Calculated properties

With rev-vdW-DF2, we obtain for an ordered monolayer of the phosphonic acid C8H19O3P (R-PO(OH)2 → RPO3H* + ½ H2, R = octyl) on unmodified TiN (100) surface (packing density 4.48 molecules/nm², 2 per supercell) (remark: not checked against measurements) a grafting energy per molecule from the vapour onto the ungrafted surface (favourable when negative) of -3.65 eV, an area-normalised energy of reaction between the uncoated substrate and the vapour (negative when exothermic) of -16.3 eV/nm² and a work function Φ of the uncoated substrate of 3.19 eV.
Calculations on an ordered monolayer of the amine C4H11N (R-NH2 → RNH2*, R = butyl) on bare monoclinic ZrO2(-111) (2.25 molecules per nm², 1 per cell) with optB88-vdW on rev-vdW-DF2 geometries (remark: not checked against measurements) yield a grafting energy per molecule from the vapour onto the ungrafted surface (favourable when negative) of -1.79 eV.
Calculations on an ordered monolayer of the carboxylic acid C11H5F17O2 (R-COOH → RCOO* + ½ H2, R = 1H,1H,2H,2H-perfluorodecyl) on clean Ru(0001) (packing density 2.65 molecules/nm², 1 per supercell) with optB88-vdW on rev-vdW-DF2 geometries (remark: not checked against measurements) yield a grafting energy per molecule from the vapour onto the ungrafted surface (favourable when negative) of -2.50 eV.
Calculations on an ordered monolayer of the phosphonic acid C11H25O3P (R-PO(OH)2 → RPO3H* + H*, R = undecyl, H* on a surface anion) on bare monoclinic HfO2(001) substrate (packing density 2.53 molecules/nm², 2 per supercell) with optB88-vdW on rev-vdW-DF2 geometries (remark: not checked against measurements; protons moved, so the layer isn't quite the equation's product; includes a rearrangement of the surface) yield a grafting energy per molecule from the vapour onto the ungrafted surface (favourable when negative) of -4.97 eV.
Calculations on an ordered monolayer of the thiol C11H24OS (R-SH → RS* + H*, R = 11-hydroxyundecyl, H* on a surface anion) on pristine (0001) face of the α polymorph of Al2O3 (packing density 2.56 molecules/nm², 1 per supercell) with r²SCAN+rVV10 on rev-vdW-DF2 geometries (remark: not checked against measurements) yield a grafting energy per molecule from the vapour onto the ungrafted surface (favourable when negative) of -2.41 eV.
With BEEF-vdW on rev-vdW-DF2 geometries, we obtain for an ordered monolayer of the phosphonic acid C2H7O3P (R-PO(OH)2 → RPO3H* + ½ H2, R = ethyl) on clean Mo(110) (packing density 4.77 molecules/nm², 1 per supercell) (remark: not checked against measurements) a grafting energy per molecule from the vapour onto the ungrafted surface (favourable when negative) of -2.35 eV and a work function Φ of the uncoated substrate of 4.79 eV.
Calculations on an ordered monolayer of the alcohol C4H10O (R-OH → RO* + ½ H2, R = butyl) on clean W(110) (packing density 4.72 molecules/nm², 1 per supercell) with optB88-vdW on rev-vdW-DF2 geometries (remark: not checked against measurements) yield a grafting energy per molecule from the vapour onto the ungrafted surface (favourable when negative) of -1.86 eV.
With optB88-vdW on rev-vdW-DF2 geometries, we obtain for an ordered monolayer of the sulfonic acid C4H10O3S (R-SO3H → RSO3* + ½ H2, R = butyl) on clean Cu(111) (packing density 3.64 molecules/nm², 1 per supercell) (remark: not checked against measurements) a grafting energy per molecule from the vapour onto the ungrafted surface (favourable when negative) of -1.41 eV.
With rev-vdW-DF2, we obtain for an ordered monolayer of the carboxylic acid C5H10O2 (R-COOH → RCOO* + ½ H2, R = butyl) on bare Co(0001) (4.76 molecules per nm², 1 per cell) (remark: not checked against measurements) a grafting energy per molecule from the vapour onto the ungrafted surface (favourable when negative) of -1.33 eV, an area-normalised energy of reaction between the uncoated substrate and the vapour (negative when exothermic) of -6.3 eV/nm² and a work function Φ of the uncoated substrate of 5.23 eV.
Calculations on an ordered monolayer of the silanetriol C2H8O3Si (O-H* + R-Si(OH)3 → O-Si(OH)2R* + H2O, R = ethyl) on β-Si3N4(0001) surface with 6.0 OH/nm² and 6.0 NH/nm² (packing density 4 molecules/nm², 2 per supercell) with rev-vdW-DF2 (remark: not checked against measurements; the silanes aren't cross-linked) yield a grafting energy per molecule from the vapour onto the ungrafted surface (favourable when negative) of -0.65 eV and an area-normalised energy of reaction between the uncoated substrate and the vapour (negative when exothermic) of -2.6 eV/nm².
With BEEF-vdW on rev-vdW-DF2 geometries, we obtain for an ordered monolayer of the carboxylic acid C13H26O2 (R-COOH → RCOO* + ½ H2, R = dodecyl) on clean Ag(111) (packing density 5.56 molecules/nm², 2 per supercell) (remark: not checked against measurements) a grafting energy per molecule from the vapour onto the ungrafted surface (favourable when negative) of -0.57 eV and a work function Φ of the uncoated substrate of 4.65 eV.
Calculations on an ordered monolayer of the thiol C6H6S (R-SH → RS* + H*, R = phenyl, H* on a surface anion) on bare monoclinic WO3(001) substrate (packing density 3.69 molecules/nm², 2 per supercell) with r²SCAN+rVV10 on rev-vdW-DF2 geometries (remark: not checked against measurements; protons moved, so the layer isn't quite the equation's product) yield a grafting energy per molecule from the vapour onto the ungrafted surface (favourable when negative) of -1.18 eV.
With BEEF-vdW on rev-vdW-DF2 geometries, we obtain for an ordered monolayer of the phosphonic acid C12H27O3P (R-PO(OH)2 → RPO3H* + ½ H2, R = dodecyl) on clean Rh(111) (packing density 4.02 molecules/nm², 1 per supercell) (remark: not checked against measurements) a grafting energy per molecule from the vapour onto the ungrafted surface (favourable when negative) of -1.70 eV and a work function Φ of the uncoated substrate of 5.37 eV.
With rev-vdW-DF2, we obtain for an ordered monolayer of the amine C12H27N (R-NH2 → RNH2*, R = dodecyl) on pristine anatase TiO2(101) (packing density 2.58 molecules/nm², 1 per supercell) (remark: not checked against measurements) a grafting energy per molecule from the vapour onto the ungrafted surface (favourable when negative) of -2.14 eV and an area-normalised energy of reaction between the uncoated substrate and the vapour (negative when exothermic) of -5.5 eV/nm².
With rev-vdW-DF2, we obtain for an ordered monolayer of the phosphonic acid C6H6F9O3P (R-PO(OH)2 → RPO3H* + H*, R = 1H,1H,2H,2H-perfluorohexyl, H* on a surface anion) on unmodified Cu2O (111) surface (packing density 3.23 molecules/nm², 1 per supercell) (remark: not checked against measurements; a non-stoichiometric surface may be more stable; includes a rearrangement of the surface) a grafting energy per molecule from the vapour onto the ungrafted surface (favourable when negative) of -2.64 eV and an area-normalised energy of reaction between the uncoated substrate and the vapour (negative when exothermic) of -8.5 eV/nm².
With BEEF-vdW on rev-vdW-DF2 geometries, we obtain for an ordered monolayer of the thiol C12H26S (R-SH → RS* + ½ H2, R = dodecyl) on clean Au(111) (packing density 5.49 molecules/nm², 2 per supercell) (remark: not checked against measurements; without the metal adatoms that real thiolates bind; without the herringbone reconstruction) a grafting energy per molecule from the vapour onto the ungrafted surface (favourable when negative) of -0.50 eV.